| compound | symmetry | case | method | remark | highest zone-center phonon frequency [cm⁻¹] |
|---|---|---|---|---|---|
| SrZn4Ge3 | P4/mmm | - | MACE-MPA-0 (machine-learned potential) | without LO-TO splitting | 219 |
| Ir3Co2 | Cmmm, #65 | - | PBEsol | without LO-TO splitting | 343 |
| CoNi3Cu4 | Cmm2, #35 | - | PBEsol | without LO-TO splitting | 296 |
| Sr2Sb2O7 | Cmcm | - | MACE-MPA-0+D3(BJ) (machine-learned potential) | without LO-TO splitting | 742 |
| Pb2Cd3SnSe6 | P3m1, #156 | - | PET-OMAD-S (machine-learned potential) | without LO-TO splitting | 158 |
| ordered MgSe0.8Te0.2 | I4/mmm, #139 | - | PBEsol | without LO-TO splitting | 280 |
| Ti3Mo5 | Imm2, #44 | - | PET-OMAD-S (machine-learned potential) | without LO-TO splitting | 282 |
| Y2RuZnC | P4/mmm, #123 | - | HSE06 | without LO-TO splitting | 696 |
| Ag8Ga | I4/mmm | - | PBEsol | without LO-TO splitting | 159 |
| CuInBr4 | I-4 | - | PBEsol | doubtful: two programs disagree under PBEsol; without LO-TO splitting | 216 |
| SrPb2Te3 | P-3m1, #164 | - | PBEsol | without LO-TO splitting | 136 |
| LiBi4Sb3O14 | C2/c, #15 | - | r²SCAN+D3(BJ) | without LO-TO splitting | 771 |
| niccolite (NiAs) | - | -1.5% biaxial strain in the (10-10) plane | LDA | without LO-TO splitting | 339 |
| ScTiCu | P4/nmm | - | PET-OMat-S (machine-learned potential) | without LO-TO splitting | 292 |
| SnGeSi3 | C2/m | - | MACE-MPA-0 (machine-learned potential) | without LO-TO splitting | 396 |
| ScGaF6 | R-3, #148 | - | SevenNet-l3i5 (machine-learned potential) | without LO-TO splitting | 624 |
| TiNb4C4 | I4/m, #87 | - | PBEsol | without LO-TO splitting | 725 |
| B2 IrAl | - | - | r²SCAN | without LO-TO splitting | 297 |
| BeHg2Te3 | Cmc21, #36 | - | PET-OMAD-S+D3(BJ) (machine-learned potential) | without LO-TO splitting | 474 |
| MgCu5Sn | P4/mmm | - | PBEsol | without LO-TO splitting | 337 |
| CuSiAsS | R3m, #160 | - | MACE-MPA-0+D3(BJ) (machine-learned potential) | without LO-TO splitting | 468 |
| Mg3BN3 | P4/mmm | +1.5% biaxial strain in the (100) plane, other dimensions held | PBEsol | without LO-TO splitting | 1717 |
| TiNb2AlC2 | P63/mmc, #194 | - | PET-OMAD-S (machine-learned potential) | without LO-TO splitting | 640 |
| Lu5TiZn6 | Immm, #71 | - | PBEsol | without LO-TO splitting | 199 |